Compound; Case; Theory; Remark; Harmonic normal-mode frequency [cm-1]; Harmonic wavenumber after deuteration (H → D) [cm-1]
otherwise H-covered Si(110); band of the umbrella of SiH3 bonded to Ge (one mode per cell) at the reacting site before the step SiH3* → SiH* + H2(g) (at two bonded surface atoms (Ge-SiH3 and Ge-H)), 1.3 nm² cell; r2SCAN+rVV10; -; 864; 638
α-cristobalite SiO2(101) with 4.9 single silanols per nm²; band of the antisymmetric Si-O stretch of O bonded to two Si (one mode per cell) at the reacting site after the step O-H* + SiMe2(NMe2)2 → O-SiMe2(NMe2)* + HNMe2, 1.6 nm² cell; r2SCAN+rVV10; "such values missed their lab check in r2SCAN+rVV10; the product may have lower forms"; 1107; 1109